Simulation summary

compound & case & method & remark & log10 of the net rate per site in s⁻¹ at 150 °C, ignoring competing reactions & log10 of the net rate per site in s⁻¹ at 250 °C, ignoring competing reactions & log10 of the net rate per site in s⁻¹ at 350 °C, ignoring competing reactions \\
\hline
amorphous HfO2 with 6.7 OH per nm² & reaction [C6H5N]H* + ZnEt2 → [C6H5N]ZnEt* + C2H6 (ZnEt2 = diethylzinc) at a full inhibitor layer of aniline (bound by aniline + OH* → C6H6N* + H2O; 4.2 per nm²), 1.19 nm² cell, gas at 10 Pa & transition-state theory on rev-vdW-DF2//r2SCAN+rVV10 & not checked against measurements; one patch of a glass that a learned potential made; with estimated vibrations & -16.6 & -13.8 & -11.8 \\